Computed values

* clean (110) facet of W, dichlorobis(cyclopentadienyl)hafnium adsorbed on a full inhibitor layer of (dimethylamino)trimethylsilane (bound by SiMe3(NMe2) → SiC5H14N* + ½ H2; 2.0 per nm²), less one molecule per cell,, in-plane cell area 1.48 nm²: r2SCAN+rVV10 shortest distance from the molecule's Cl to the surface's W 2.52 Å, height of the precursor's Hf above the undisturbed layer's top heavy atom -1.6 Å, net Bader charge of the adsorbed molecule -0.51 e